Calculated properties

| formula | space group | theory | result |
|---|---|---|---|
| ThHSI | R3m | r²SCAN+SOC | valence spin splitting 140 meV; conduction spin splitting 53 meV |
| SrPd7Sb2P2 | C2/m | r²SCAN | states at the Fermi level per eV per atom of its element (Sr 4d) 0.33; states at the Fermi level per eV per atom of its element (Pd 4d) 0.30; states at the Fermi level per eV per atom of its element (Sb 5s) 0.080; states at the Fermi level per eV per atom of its element (Sb 5p) 0.50; states at the Fermi level per eV per atom of its element (P 3p) 0.52 |
| Rh4In3Al | P4/mmm | r²SCAN | volume 15.7 Å³ per atom |
| LaPdGe | P-6m2 | r²SCAN | width of hyperbolic range 0.00 eV; mean interband ε2 from 800 to 2500 nm 20 |
| SiH2SeS | P1 | r²SCAN+rVV10 shifted to the HSE06 gap | theoretical onset above band gap 1.85 eV; onset of direct absorption at 10 per μm 4.87 eV; direct absorption at 589 nm 0.00 per μm; efficiency of an ideal solar cell 0.5 μm thick by direct absorption 1.4 % |
| Na3AlH6 | Fm-3m | r²SCAN | mean Bader basin volume (Na) 9.6 Å³; mean Bader basin volume (Al) 4.4 Å³; mean Bader basin volume (H) 13.4 Å³ |
| K2Pa2O5F2 | I4/mmm | r²SCAN | electrons per atom (filled shells, O 2p) 4.6; band centre from the valence band top (filled shells, O 2p) -2.05 eV; electrons per atom (filled shells, F 2p) 5.6; band centre from the valence band top (filled shells, F 2p) -3.72 eV |
| HfCoPt2 | P4/mmm | r²SCAN | magnetic moment 0.00 μB per atom |
| NdYbSe3 | Cmcm | r²SCAN+rVV10 | shear modulus 26.8 GPa; Young's modulus 70.8 GPa; Poisson ratio 0.32; density 7.05 g/cm³; hydrostatic bulk modulus 65.5 GPa; universal anisotropy index 0.53 |
| U2PtAl3 | P63/mmc | r²SCAN | permittivity at 633 nm (ε1) -1.4; permittivity at 633 nm (ε2) 26 |
| TlCdCrF6 | Imma | r²SCAN+U | field gradient Vzz (Tl) -3.44 ×10²¹ V/m²; field gradient's asymmetry (Tl) 0.05; field gradient Vzz (Cd) 11.9 ×10²¹ V/m²; field gradient's asymmetry (Cd) 0.95; field gradient Vzz (Cr) 3.83 ×10²¹ V/m²; field gradient's asymmetry (Cr) 0.02 |
| ZrCo6Ge6 | P6/mmm | r²SCAN | field gradient Vzz (Zr) -6.48 ×10²¹ V/m²; field gradient's asymmetry (Zr) 0.00; quadrupole coupling size (Zr) 27.6 MHz; highest NQR line (Zr) 8.28 MHz; field gradient Vzz (Co) -1.08 ×10²¹ V/m²; field gradient's asymmetry (Co) 0.90 |
| CaSc2S4 | Fd-3m | r²SCAN | nearest neighbours (Sc–S) 2.61 Å; nearest neighbours (Ca–S) 2.66 Å |
| C14H20CaO2 | Fdd2 | r²SCAN+rVV10 | electron mass (along b) 2.8 m_e; electron mass (along a) 3.8 m_e; electron mass (along c) 7.6 m_e |
| IrGe2 | C2/m | r²SCAN | formation energy -0.23 eV per atom |
| Cs6AlSb3 | P21/m | r²SCAN+rVV10 | distance to the next valence band 0.09 eV |